Relaxed structures from a DFT study of interstitial N in BN (F-43m)

They can include metastable forms, forms that only their symmetry keeps from distorting, and reference structures, such as a clean host or a free molecule. Many lattices were held, and may come from another functional. Learned potentials proposed many of the starting structures, and made any amorphous part.

A supercell with the defect (48 B and 49 N atoms, charge +1, net moment 2 μB), relaxed in r2SCAN:
97
Lattice="7.2196 -3.6098 3.6098 7.2196 -1.8049 -5.4147 0 9.0245 -1.8049" pbc="T T T"
N 6.335 6.306 -6.298
B 7.264 -1.812 -5.367
B 7.224 1.807 -5.414
B 9.022 3.62 -5.409
B 7.234 5.408 -5.415
B 5.425 7.22 -5.414
N 8.155 -0.905 -4.495
N 6.332 0.915 -4.496
N 9.931 0.908 -4.514
N 8.128 2.709 -4.514
N 6.329 4.5 -4.529
N 4.514 6.314 -4.526
N 11.737 2.65 -4.422
N 9.873 4.515 -4.426
B 5.43 5.398 -3.662
B 3.593 7.234 -3.665
B 9.044 -1.804 -3.604
B 7.235 0.008 -3.608
B 10.83 -0.002 -3.608
B 5.414 1.82 -3.608
B 9.022 1.806 -3.609
B 12.642 1.764 -3.562
B 7.215 3.611 -3.608
B 10.812 3.595 -3.55
B 8.986 5.424 -3.563
B 10.746 -3.53 -3.393
N 4.509 4.461 -2.781
N 2.653 6.309 -2.79
N 6.369 6.321 -2.786
N 8.142 -2.707 -2.717
N 6.331 -0.891 -2.725
N 9.932 -0.9 -2.704
N 13.541 -0.914 -2.714
N 4.512 0.926 -2.724
N 8.123 0.908 -2.709
N 11.734 0.88 -2.69
N 6.312 2.718 -2.704
N 9.915 2.701 -2.687
N 8.094 4.516 -2.685
N 11.731 -2.657 -2.63
B 3.523 5.332 -2.016
B 5.42 0.041 -1.851
B 7.254 -1.794 -1.848
B 10.82 -1.774 -1.769
B 9.019 0.004 -1.813
B 12.636 -0.014 -1.807
B 3.607 1.809 -1.805
B 7.209 1.813 -1.814
B 10.821 1.793 -1.803
B 1.799 3.606 -1.81
B 5.399 3.609 -1.803
B 9.003 3.613 -1.801
B 7.207 5.429 -1.794
B 1.808 7.201 -1.808
B 12.652 -3.592 -1.748
N 4.512 6.32 -1.52
N 4.517 -0.846 -0.989
N 11.733 -4.508 -0.886
N 9.914 -2.695 -0.885
N 8.122 -0.9 -0.909
N 11.733 -0.902 -0.902
N 2.711 0.899 -0.9
N 6.316 0.909 -0.912
N 9.914 0.893 -0.916
N 0.905 2.71 -0.904
N 4.512 2.711 -0.899
N 8.095 2.713 -0.914
N 2.736 4.539 -0.917
N 6.284 4.542 -0.873
N 9.915 4.521 -0.917
N 0.914 6.31 -0.905
N 4.514 6.311 -0.279
B 5.494 -1.718 -0.218
B 10.82 -3.595 0.002
B 9.013 -1.8 0.008
B 3.626 0.002 -0.007
B 7.215 0 -0.012
B 10.817 -0.028 -0.032
B 1.814 1.805 0.002
B 5.417 1.805 0
B 8.98 1.797 -0.043
B 3.622 3.607 0.008
B 7.215 3.606 0.012
B 5.496 5.329 0.228
N 8.112 -2.706 0.911
N 2.746 -0.935 0.916
N 6.288 -0.931 0.883
N 9.921 -0.904 0.903
N 4.515 0.899 0.901
N 8.113 0.893 0.894
N 6.321 2.7 0.912
N 8.134 4.508 0.915
B 9.022 -3.609 1.81
B 7.221 -1.816 1.812
B 5.403 0.001 1.805
B 7.221 1.794 1.803
N 6.376 -2.71 2.795

A supercell with the defect (48 B and 49 N atoms, charge +1, net moment 2 μB), relaxed in HSE06:
97
Lattice="7.2196 -3.6098 3.6098 7.2196 -1.8049 -5.4147 0 9.0245 -1.8049" pbc="T T T"
N 6.334 6.306 -6.298
B 7.263 -1.812 -5.367
B 7.224 1.807 -5.414
B 9.022 3.62 -5.408
B 7.233 5.408 -5.415
B 5.425 7.22 -5.413
N 8.154 -0.904 -4.495
N 6.331 0.915 -4.497
N 9.931 0.908 -4.514
N 8.128 2.709 -4.514
N 6.329 4.5 -4.529
N 4.514 6.314 -4.526
N 11.737 2.651 -4.423
N 9.874 4.515 -4.427
B 5.429 5.399 -3.661
B 3.593 7.233 -3.664
B 9.044 -1.804 -3.604
B 7.235 0.008 -3.608
B 10.83 -0.002 -3.608
B 5.414 1.82 -3.609
B 9.022 1.806 -3.609
B 12.642 1.765 -3.561
B 7.215 3.611 -3.608
B 10.813 3.596 -3.552
B 8.987 5.424 -3.564
B 10.744 -3.528 -3.393
N 4.509 4.462 -2.78
N 2.653 6.309 -2.789
N 6.369 6.321 -2.786
N 8.142 -2.708 -2.717
N 6.331 -0.891 -2.724
N 9.932 -0.9 -2.703
N 13.54 -0.914 -2.713
N 4.512 0.926 -2.724
N 8.123 0.908 -2.709
N 11.734 0.881 -2.69
N 6.312 2.718 -2.705
N 9.915 2.701 -2.688
N 8.094 4.516 -2.685
N 11.731 -2.658 -2.63
B 3.52 5.33 -2.017
B 5.42 0.041 -1.851
B 7.254 -1.795 -1.848
B 10.821 -1.774 -1.769
B 9.019 0.004 -1.813
B 12.636 -0.014 -1.807
B 3.607 1.809 -1.805
B 7.209 1.812 -1.814
B 10.821 1.793 -1.803
B 1.799 3.606 -1.81
B 5.399 3.609 -1.803
B 9.003 3.613 -1.801
B 7.208 5.429 -1.794
B 1.808 7.201 -1.808
B 12.651 -3.593 -1.75
N 4.512 6.321 -1.517
N 4.517 -0.847 -0.988
N 11.733 -4.508 -0.886
N 9.914 -2.696 -0.885
N 8.123 -0.9 -0.909
N 11.733 -0.902 -0.902
N 2.711 0.899 -0.9
N 6.316 0.909 -0.912
N 9.915 0.894 -0.915
N 0.905 2.709 -0.904
N 4.512 2.711 -0.899
N 8.095 2.712 -0.914
N 2.735 4.538 -0.917
N 6.285 4.541 -0.873
N 9.915 4.521 -0.917
N 0.913 6.31 -0.905
N 4.514 6.311 -0.281
B 5.497 -1.715 -0.219
B 10.821 -3.595 0.002
B 9.013 -1.8 0.008
B 3.626 0.003 -0.007
B 7.215 0 -0.012
B 10.817 -0.028 -0.032
B 1.814 1.805 0.002
B 5.417 1.805 0
B 8.981 1.797 -0.043
B 3.622 3.607 0.008
B 7.216 3.606 0.012
B 5.498 5.326 0.228
N 8.113 -2.706 0.911
N 2.745 -0.934 0.916
N 6.289 -0.93 0.883
N 9.921 -0.904 0.903
N 4.515 0.899 0.901
N 8.113 0.893 0.894
N 6.32 2.7 0.912
N 8.134 4.508 0.915
B 9.022 -3.609 1.81
B 7.221 -1.816 1.813
B 5.403 0.001 1.806
B 7.221 1.794 1.803
N 6.376 -2.711 2.794

A supercell with the defect (48 B and 49 N atoms, charge +1, net moment 2 μB), relaxed in PBEsol:
97
Lattice="7.2196 -3.6098 3.6098 7.2196 -1.8049 -5.4147 0 9.0245 -1.8049" pbc="T T T"
N 6.334 6.306 -6.298
B 7.264 -1.814 -5.366
B 7.225 1.807 -5.414
B 9.024 3.619 -5.409
B 7.234 5.407 -5.415
B 5.424 7.22 -5.414
N 8.155 -0.904 -4.494
N 6.333 0.915 -4.496
N 9.931 0.908 -4.514
N 8.129 2.709 -4.514
N 6.33 4.499 -4.53
N 4.514 6.314 -4.525
N 11.734 2.648 -4.421
N 9.872 4.512 -4.425
B 5.43 5.398 -3.661
B 3.593 7.234 -3.663
B 9.045 -1.805 -3.605
B 7.235 0.008 -3.608
B 10.83 -0.002 -3.608
B 5.415 1.82 -3.609
B 9.023 1.806 -3.609
B 12.644 1.764 -3.561
B 7.216 3.61 -3.608
B 10.813 3.595 -3.552
B 8.985 5.425 -3.563
B 10.745 -3.53 -3.395
N 4.512 4.46 -2.782
N 2.652 6.312 -2.791
N 6.371 6.318 -2.788
N 8.143 -2.708 -2.718
N 6.331 -0.891 -2.725
N 9.932 -0.9 -2.703
N 13.541 -0.914 -2.714
N 4.512 0.926 -2.724
N 8.123 0.908 -2.708
N 11.734 0.88 -2.689
N 6.313 2.718 -2.704
N 9.914 2.7 -2.686
N 8.094 4.515 -2.685
N 11.734 -2.656 -2.629
B 3.522 5.332 -2.015
B 5.421 0.042 -1.852
B 12.652 -3.593 -1.75
B 7.254 -1.793 -1.848
B 10.818 -1.774 -1.769
B 9.018 0.004 -1.813
B 12.637 -0.015 -1.807
B 3.607 1.809 -1.805
B 7.209 1.812 -1.814
B 10.821 1.793 -1.803
B 1.8 3.607 -1.809
B 5.4 3.61 -1.802
B 9.003 3.613 -1.801
B 7.205 5.429 -1.793
B 1.809 7.202 -1.808
N 4.513 6.32 -1.522
N 4.515 -0.845 -0.99
N 11.733 -4.508 -0.886
N 9.913 -2.695 -0.885
N 8.122 -0.9 -0.909
N 11.735 -0.902 -0.902
N 2.711 0.9 -0.9
N 6.316 0.909 -0.911
N 9.915 0.893 -0.915
N 0.905 2.71 -0.904
N 4.513 2.711 -0.899
N 8.095 2.713 -0.914
N 2.735 4.539 -0.917
N 6.284 4.541 -0.873
N 9.914 4.522 -0.918
N 0.914 6.31 -0.905
N 4.514 6.311 -0.276
B 5.494 -1.717 -0.217
B 10.821 -3.595 0.002
B 9.012 -1.8 0.009
B 3.625 0.002 -0.007
B 7.213 -0.001 -0.011
B 10.814 -0.029 -0.032
B 1.813 1.806 0.002
B 5.416 1.805 0
B 8.979 1.795 -0.044
B 3.622 3.608 0.008
B 7.214 3.608 0.012
B 5.496 5.328 0.227
N 8.112 -2.706 0.911
N 2.746 -0.934 0.915
N 6.288 -0.931 0.884
N 9.921 -0.903 0.903
N 4.515 0.899 0.901
N 8.113 0.893 0.894
N 6.32 2.7 0.912
N 8.134 4.509 0.914
B 9.022 -3.608 1.809
B 7.219 -1.815 1.813
B 5.404 0 1.805
B 7.221 1.795 1.803
N 6.377 -2.707 2.797

A supercell with the defect (48 B and 49 N atoms, charge +1, net moment 2 μB), relaxed in RPBE:
97
Lattice="7.2196 -3.6098 3.6098 7.2196 -1.8049 -5.4147 0 9.0245 -1.8049" pbc="T T T"
N 6.334 6.306 -6.299
B 7.264 -1.813 -5.366
B 7.225 1.807 -5.414
B 9.023 3.619 -5.409
B 7.234 5.407 -5.415
B 5.424 7.22 -5.414
N 8.155 -0.904 -4.494
N 6.332 0.915 -4.496
N 9.931 0.907 -4.514
N 8.129 2.709 -4.514
N 6.33 4.499 -4.53
N 4.514 6.314 -4.525
N 11.734 2.648 -4.421
N 9.871 4.512 -4.426
B 5.43 5.398 -3.661
B 3.593 7.234 -3.663
B 9.045 -1.804 -3.605
B 7.235 0.008 -3.608
B 10.83 -0.002 -3.608
B 5.415 1.82 -3.609
B 9.023 1.806 -3.609
B 12.644 1.764 -3.561
B 7.216 3.61 -3.608
B 10.813 3.595 -3.552
B 8.986 5.425 -3.563
B 10.744 -3.528 -3.394
N 4.512 4.459 -2.781
N 2.651 6.311 -2.791
N 6.371 6.318 -2.787
N 8.143 -2.708 -2.718
N 6.331 -0.891 -2.725
N 9.932 -0.9 -2.704
N 13.541 -0.913 -2.714
N 4.511 0.926 -2.724
N 8.123 0.908 -2.708
N 11.734 0.88 -2.689
N 6.313 2.718 -2.704
N 9.914 2.7 -2.686
N 8.094 4.515 -2.684
N 11.734 -2.655 -2.629
B 3.521 5.331 -2.016
B 5.421 0.042 -1.852
B 12.652 -3.592 -1.75
B 7.254 -1.793 -1.848
B 10.818 -1.774 -1.769
B 9.018 0.004 -1.813
B 12.637 -0.015 -1.807
B 3.607 1.809 -1.805
B 7.209 1.812 -1.814
B 10.821 1.793 -1.803
B 1.8 3.607 -1.809
B 5.4 3.61 -1.802
B 9.003 3.613 -1.801
B 7.206 5.429 -1.793
B 1.809 7.202 -1.808
N 4.512 6.32 -1.523
N 4.515 -0.844 -0.99
N 11.733 -4.508 -0.886
N 9.913 -2.695 -0.885
N 8.122 -0.9 -0.909
N 11.734 -0.902 -0.902
N 2.71 0.9 -0.9
N 6.316 0.909 -0.911
N 9.914 0.893 -0.915
N 0.905 2.71 -0.904
N 4.512 2.711 -0.899
N 8.095 2.713 -0.914
N 2.735 4.538 -0.917
N 6.284 4.541 -0.874
N 9.914 4.522 -0.918
N 0.914 6.31 -0.905
N 4.514 6.311 -0.275
B 5.496 -1.716 -0.218
B 10.821 -3.595 0.002
B 9.012 -1.8 0.009
B 3.625 0.002 -0.007
B 7.213 -0.001 -0.011
B 10.815 -0.029 -0.032
B 1.813 1.806 0.002
B 5.417 1.805 0
B 8.979 1.795 -0.044
B 3.622 3.607 0.008
B 7.215 3.607 0.012
B 5.497 5.327 0.227
N 8.112 -2.706 0.911
N 2.746 -0.934 0.915
N 6.289 -0.93 0.884
N 9.921 -0.904 0.903
N 4.515 0.899 0.901
N 8.113 0.893 0.895
N 6.32 2.7 0.912
N 8.134 4.509 0.914
B 9.022 -3.608 1.81
B 7.22 -1.814 1.812
B 5.404 0 1.805
B 7.221 1.795 1.803
N 6.378 -2.707 2.796
